formula	system	method	mean length of the stretching bonds [Å]
hydroxylated α-cristobalite SiO₂(101) (single silanols, 4.9 OH/nm²)	band of the Sn-O stretch of OH bonded to Sn (the lower in wavenumber of 2 such; one mode per cell) at the reacting site before the step Sn-O-H* + HfCl4 → Sn-O-HfCl3* + HCl (earlier: SnCl4 binds at O-H and loses Cl as HCl, then H2O replaces the grafted group's Cl with OH, releasing HCl (three times)), in-plane cell area of 1.6 nm²	DFT-PBEsol	2.001